Computed values

Compound  Symmetry  Theory  Remark  Formation energy [eV per atom]
Ba6Zn6Ge3Sn2Si  P-62m, hexagonal  BLYP  doubtful: it includes the strain energy of another functional's geometry  -0.59